Simulation summary

Crystal; Space group; System; Theory; Result
cubic GaSc3N; Pm-3m, cubic; -; r²SCAN; atomic volume 16.7 Å^3/atom
orthorhombic Au2Sr2AsPO8; Amm2, orthorhombic; -; r2SCAN+D3(BJ); "hole eff. mass (directional harmonic avg.) 1.192 mₑ; largest normal-mode wavenumber at the simulation cell's Brillouin-zone center 1021 1/cm"
monoclinic Zn3MgS2Te2; C2, monoclinic; uniaxial strain ∥ [100]: +1.6%; PET-OMat-S (machine-learned potential); wavenumber of the lowest-lying optical phonon at the Brillouin zone centre (negative if imaginary) 66.55 1/cm
monoclinic Co6VMnSi4; C2/m, monoclinic; -; PBEsol; "ρ 7.340 g cm⁻³; avg. NN distance rNN 2.380 Å; unit-cell parameter a 7.788 Å; unit cell dimension b 5.650 Å; lattice parameter c 6.193 Å; conventional unit cell angle β 108.3 °"